Calculated properties

At the DFT (PBE) level, N$_\text{Si}$ in Si (1 out of 54) shows a theoretical energy gap between occupied and unoccupied states of 0.000 eV.
According to RPBE, TaNbWC$_3$ (space group Imm2) has a density of states within about 0.2 eV of the Fermi energy of 0.402 states/eV per atom.
At the DFT (PBEsol) level, C$_\text{N}$ (next to 3 Ti and 3 Zr) in ZrTi$_2$Cr$_2$N$_5$ (space group R3m) (6.67% C doping) shows a density of states within about 0.4 eV of the Fermi energy of 0.453 states/eV per atom, a spin polarization near the Fermi level of 20.89 %, a net magnetic moment of the simulation cell (spin only) of 14.23 μ_B and a maximum local spin moment of 2.015 μ_B.
According to HSE06@PBE, N substituting for O (next to 2 Ge and 1 Sn) in ZrSnGeSiO8 (space group Pm) (6.25% N) has a theoretical largest gap near E$_F$ of 2.914 eV, a theoretical energy gap between occupied and unoccupied states of 2.914 eV, a net magnetic moment of the simulation cell (spin only) of 1 μ_B and a maximum local spin moment of 0.311 μ_B.
At the RPBE level, neutral V$_\text{Mg}$ (5-fold site) in Mg$_4$SnSiO$_8$ (space group P2/m) (supercell size: 28 atoms, reference: pure elements) (remark: doubtful: it includes the strain energy of another functional's geometry) shows a formation energy E$_f$ of 7.35 eV.
At the DFT (PBEsol) level, a neutral Si-on-Ta antisite in TaSi4C5 (space group P3m1) (40-atom cell) shows a density of states within about 0.4 eV of the Fermi energy of 0.145 states/eV per atom.
According to r2SCAN+D3(BJ)-ATM, Ga substituting for Pt in NaPt3B (space group P6/mmm) (1 in 18) (remark: doubtful: it includes the strain energy of another functional's geometry) has a ΔE$_{sub}$ of 0.26 eV.
At the LAK level, TaV$_2$Co$_6$Ni$_3$ (space group R$\bar{3}$m) (remark: doubtful) shows a magnetization M of 0.34 μB per atom.